Calculated properties

[r2SCAN] Nb3Sb (Pm-3n, #223): wavelength (dip in reflectance) = 610 nm, reflectance (dip in reflectance) = 56 %
[r2SCAN] CaScPd2 (P4/mmm, #123): electrons per atom (filled shells, Sc 3d) = 1.8, band centre from the Fermi level (filled shells, Sc 3d) = -2.48 eV, electrons per atom (filled shells, Pd 4d) = 9.5, band centre from the Fermi level (filled shells, Pd 4d) = -3.31 eV
[r2SCAN+rVV10] RbBeTiSe3 (P21/m, #11): site moments (Ti) = 0.81 μB
[HSE06] LiTa3Rh4Sb4 (I-42m, #121): calculated least direct gap = 1.75 eV, calculated band gap with spin-orbit coupling = 1.15 eV, calculated least direct gap with spin-orbit coupling = 1.67 eV
[r2SCAN] HfRuSi (P-62m, #189): permittivity at 633 nm (ε1) = 13, permittivity at 633 nm (ε2) = 22
[r2SCAN] NiCoTe6 (R-3, #148): nearest neighbours (Co–Te) = 2.55 Å, nearest neighbours (Ni–Te) = 2.60 Å
[r2SCAN] Pt4Sb (Imma, #74): formation energy = -0.10 eV per atom
[r2SCAN shifted to the HSE06 gap] CsZnPO4 (P21/c): onset of direct absorption at 1 per μm = 6.76 eV, calculated onset above band gap = 0.78 eV, onset of direct absorption at 10 per μm = 7.57 eV, direct absorption at 589 nm = 0.00 per μm, efficiency of an ideal solar cell 0.5 μm thick by direct absorption = 0.0 %
[r2SCAN] Sn(SO4)2 (P21/c): nearest neighbours (S–O) = 1.41 Å, nearest neighbours (Sn–O) = 2.03 Å
[r2SCAN+U] LiTlNpI6 (P-31c, #163): nearest neighbours (Np–I) = 3.01 Å, nearest neighbours (Li–I) = 3.03 Å, nearest neighbours (Tl–I) = 3.48 Å
[r2SCAN] LaIr2Sn4 (Pnma, #62): nearest neighbours (Ir–Sn) = 2.71 Å, nearest neighbours (La–Sn) = 3.20 Å
[r2SCAN] TiRh6Al (P4/mmm): mean Bader charge (Ti) = 1.57 e, mean Bader charge (Rh) = -0.60 e, mean Bader charge (Al) = 2.01 e
[r2SCAN+rVV10] C7H5Cl3O (P21/c, #14): electron mass (along b) = 4.0 m_e, electron mass (at 3° from a) = 6.4 m_e, electron mass (at 3° from the normal to the ab plane) = 25 m_e
[r2SCAN+rVV10] Ba2CuAgN (P21/m, #11): permittivity at 633 nm (ε1) = 5.4, permittivity at 633 nm (ε2) = 13
[r2SCAN] HfTi4Os (C2/m, #12): interband ε2 (3 eV) = 20, interband ε2 (5 eV) = 12
[r2SCAN] Mn4Ge7 (P-4c2): nearest neighbours (Mn–Ge) = 2.44 Å
[r2SCAN] HfTi3Sn2C2 (P3m1, #156): states at Fermi level with spin-orbit coupling = 0.44 per eV per atom
[r2SCAN] Gd10Si8O3 (P6/mmm): bulk modulus = 98 GPa
[r2SCAN] Mg3Au12Ga (P4/mmm, #123): reflectance (450 nm) = 54 %, reflectance (550 nm) = 61 %, reflectance (633 nm) = 70 %, reflectance (650 nm) = 71 %
[r2SCAN] La2ZrPt4Ga3 (P-4m2, #115): resistivity times mean free path along worst axis = 96.8 ×10⁻¹⁶ Ω m²
[r2SCAN] LaNiPtGa2 (P4/nmm, #129): field gradient Vzz (La) = 1.93 ×10²¹ V/m², field gradient's asymmetry (La) = 0.00, quadrupole coupling size (La) = 9.60 MHz, highest NQR line (La) = 2.06 MHz, field gradient Vzz (Ni) = -2.07 ×10²¹ V/m², field gradient's asymmetry (Ni) = 0.00
[r2SCAN] Ni9IrPt2 (P4/mmm): shear modulus = 95.8 GPa, Young's modulus = 252 GPa, Poisson ratio = 0.32, density = 13 g/cm³, hydrostatic bulk modulus = 228 GPa, universal anisotropy index = 0.41
[r2SCAN] Nb8Ga (Fmmm): colour CIELAB (L*) = 83, colour CIELAB (a*) = 2, colour CIELAB (b*) = 7, colour CIELAB (C*) = 8
[r2SCAN] Rh2GaAl (P4/mmm): plasma frequency = 4.92 eV, rms Fermi velocity = 6.93 ×10⁵ m/s, resistivity times mean free path = 16.1 ×10⁻¹⁶ Ω m²